Computed values

HfZr2Pt4Ge4 (Immm), at 6 GPa
functional: PET-OMat-S (machine-learned potential)
mean atomic volume: 16.9 A^3/atom